## Sr2MgPt3As4 in P-4m2
DFT (r2SCAN) results
⟨V_Bader⟩(Sr): 18.3 Å³
⟨V_Bader⟩(Mg): 6.3 Å³
⟨V_Bader⟩(Pt): 24.4 Å³
⟨V_Bader⟩(As): 22.3 Å³

## La2PtAu in Pmc21
DFT (r2SCAN) results
⟨V_Bader⟩(La): 22.8 Å³
⟨V_Bader⟩(Pt): 30.2 Å³
⟨V_Bader⟩(Au): 29.7 Å³

## Fe3Ni12Ru in P4/mmm
DFT (r2SCAN) results
⟨V_Bader⟩(Fe): 10.2 Å³
⟨V_Bader⟩(Ni): 11.0 Å³
⟨V_Bader⟩(Ru): 14.1 Å³

## Pd8Zn2As in Immm
DFT (r2SCAN) results
⟨V_Bader⟩(Pd): 16.2 Å³
⟨V_Bader⟩(Zn): 11.4 Å³
⟨V_Bader⟩(As): 13.6 Å³

## OsSbTe in P21/c
DFT (r2SCAN) results
⟨V_Bader⟩(Os): 20.1 Å³
⟨V_Bader⟩(Sb): 22.7 Å³
⟨V_Bader⟩(Te): 24.6 Å³

## C14H18HgI2N2 in P-1
r2SCAN+rVV10 results
⟨V_Bader⟩(N): 14.1 Å³
⟨V_Bader⟩(H): 7.0 Å³
⟨V_Bader⟩(Hg): 26.5 Å³
⟨V_Bader⟩(C): 10.1 Å³
⟨V_Bader⟩(I): 50.3 Å³

## La3Mg2Au3In in Amm2
DFT (r2SCAN) results
⟨V_Bader⟩(La): 23.9 Å³
⟨V_Bader⟩(Mg): 8.8 Å³
⟨V_Bader⟩(Au): 37.1 Å³
⟨V_Bader⟩(In): 27.6 Å³

## Fr2K4Zn2O5 in C2/m
DFT (r2SCAN) results
⟨V_Bader⟩(Fr): 39.0 Å³
⟨V_Bader⟩(K): 19.7 Å³
⟨V_Bader⟩(Zn): 14.4 Å³
⟨V_Bader⟩(O): 18.6 Å³

## CsTmZnTe3 in Cmcm
r2SCAN+rVV10 results
⟨V_Bader⟩(Cs): 38.8 Å³
⟨V_Bader⟩(Tm): 16.3 Å³
⟨V_Bader⟩(Zn): 16.2 Å³
⟨V_Bader⟩(Te): 46.0 Å³

## MgNiF4 in Cmmm
r2SCAN+U results
⟨V_Bader⟩(Mg): 4.5 Å³
⟨V_Bader⟩(Ni): 8.8 Å³
⟨V_Bader⟩(F): 13.2 Å³

## Bi2ZnNiO6 in P21/c
r2SCAN+U results
⟨V_Bader⟩(Bi): 15.1 Å³
⟨V_Bader⟩(Zn): 8.8 Å³
⟨V_Bader⟩(Ni): 8.5 Å³
⟨V_Bader⟩(O): 11.9 Å³

## Ac2Fe2Si2C in C2/m
DFT (r2SCAN) results
⟨V_Bader⟩(Ac): 25.2 Å³
⟨V_Bader⟩(Fe): 14.4 Å³
⟨V_Bader⟩(Si): 23.6 Å³
⟨V_Bader⟩(C): 14.2 Å³